Simulation summary

Formula; Symmetry; System; Method; Remark; Result
Pb6SSe2Te3; P3m1; In substituting for Pb (site 1 of 6), 1 in 18; DFT (LDA); doubtful: the moment doesn't fit the electron count, so bands are partly filled on this k-mesh; "total spin moment per cell 0.557 μB; maximum local spin moment 0.115 μB"
Ti₂WRh; -; (110)-oriented film, about 9 Å thick, with chromium in place of the outermost titanium; DFT-r2SCAN; doubtful; electron work function 4.51 eV
rhombohedral Mg₂ScNbO₆; R3; P-for-O substitution (site 1 of 2), site fraction 1/24; DFT-HSE06; -; "length of lattice vector a 5.257 Å; cell parameter along the c axis 14.23 Å; average distance from the dopant site to its 4 nearest neighbors 2.411 Å; lattice volume change on a per-atom basis 4.025 %"
RbVCl6; C2/m; (010) surface, 13.8 Å film; DFT-HSE06; -; valence band maximum below the vacuum level 8.09 eV
La2PtSi2; C2/m; -; TM; -; average DOS within approximately ±0.2 eV of the Fermi level 0.563 states/eV per atom
L12 Pd₃Sn; Pm3̄m; Ti-for-Sn substitution, site fraction 1/8; optB88-vdW; -; calculated highest occupied to lowest unoccupied eigenvalue gap 0.000 eV
tetragonal Ti₂CO(110); I4₁/amd; 7.5 Å thick film; vdW-DF2; -; electron work function 3.17 eV
Sr2Rh4BiSb3; C222; neutral Sr vacancy, 30-atom cell; DFT (LDA); -; average DOS within approximately ±0.4 eV of the Fermi level 0.716 states/eV per atom
tetragonal Cs₂MgBr₄; I4/mmm; -; DFT-r2SCAN; -; "elastic stiffness c33 32.98 GPa; elastic stiffness c44 3.56 GPa; Poisson's ratio from the Hill-averaged bulk and shear moduli 0.314; longitudinal acoustic velocity (polycrystalline average) 2.637 km/s; vt (polycrystal) 1.373 km/s; Debye characteristic temperature from elastic data 137.2 K"
Pb4SnSTe4; C2/m; neutral Sn interstitial, 30-atom cell; HSE12; -; "calculated largest spacing between adjacent energy levels near the Fermi level 0.323 eV; calculated highest occupied to lowest unoccupied eigenvalue gap 0.140 eV"
monoclinic InGa₃TeSe₂S; Pm; -; SG4; doubtful: it includes the strain energy of another functional's geometry; energy of mixing ΔE_mix (reference states: Ga₄TeSe₂S and In₄TeSe₂S, both in space group P2/m) 16.79 meV per atom
tetragonal MgZrGa₆; P4/mmm; neutral Mg vacancy defect, 32-atom host supercell, chemical potentials taken from the elemental phases; DFT-HSE06; doubtful: it includes the strain energy of another functional's geometry; formation energy 0.11 eV
rhombohedral In₂Ga₄P₅As; R3; N-for-P substitution (next to 4 Ga), site fraction 1/10; PBEsol+D3(BJ); doubtful: it includes the strain energy of another functional's geometry; energy of substitution 0.68 eV
tetragonal EuFCl(100); P4/nmm; 4.0 Å thick film; DFT-r2SCAN; -; calculated VBM–CBM gap 1.11 eV
tetragonal LaNiGa₃(100); I4̄m2; 6.3 Å thick film; DFT-PBEsol; -; electron work function 3.68 eV
orthorhombic Hf₂TaNbGe₂; Immm; Ti-for-Hf substitution, site fraction 1/10; PET-MAD-S 1.6 (machine-learned potential); -; energy of substitution 0.35 eV
trigonal GaAl₃N₂As₂; P3m1; neutral As-on-Ga antisite defect, 32-atom host supercell, chemical potentials taken from the elemental phases; mBEEF; doubtful: it includes the strain energy of another functional's geometry; formation energy 2.23 eV
trigonal Y₂SSeH₂(112̄0); P3̄m1; 9.4 Å thick film; DFT-r2SCAN; -; calculated VBM–CBM gap 2.39 eV
monoclinic YCuSe₂; P2₁/c; Sr-for-Y substitution, site fraction 1/8; DFT-r2SCAN; -; energy of substitution 1.08 eV
BeH2O2; P212121; P substituting for O (site 2 of 2), 1 in 16; DFT-HSE06; -; "calculated largest spacing between adjacent energy levels near the Fermi level 2.353 eV; calculated highest occupied to lowest unoccupied eigenvalue gap 2.353 eV; total spin moment per cell 1 μB"
Ti2Al; I4/mmm; neutral Al vacancy, 27-atom cell, Ti-rich; DFT-PBEsol; -; formation energy 1.18 eV
rhombohedral Pd₃Te₄; R3̄m; -; v2-sregTM; -; average DOS within approximately ±0.2 eV of the Fermi level 0.407 states/eV per atom
RbIF; I4/mmm; (101) surface, 8.1 Å film; HISS+SOC; -; valence band maximum below the vacuum level 5.14 eV
monoclinic Sc₈Ir₂CuAu₃In₂; Pm; -; SevenNet-l3i5 (machine-learned potential); -; "vt (polycrystal) 1.473 km/s; Debye characteristic temperature from elastic data 183.9 K"